crystal & case & functional & remark & initial-state O 1s core-level binding energy shift relative to the O average in the defect-free film [eV] & ΔE$_{B}$(O 1s, initial state) with respect to the same site in the defect-free cell [eV] \\
\hline
amorphous mixed oxide of indium, gallium and zinc in the atomic proportions 3:2:1 & O atom (bonded to 2 In and 1 Ga; to 3 In and 1 Ga without the defect; 2.73 Å from the defect) at an O vacancy holding two H (charge 0; as two H on metals; the missing O was bonded to 3 In and 1 Ga; nearest metals In at 2.1 Å, Ga at 2.2 Å, In at 2.4 Å, In at 2.4 Å and Ga at 3.7 Å) & r2SCAN & not checked against measurements; a learned potential made the glass; with the core hole its sign may differ & -0.25 & -0.43 \\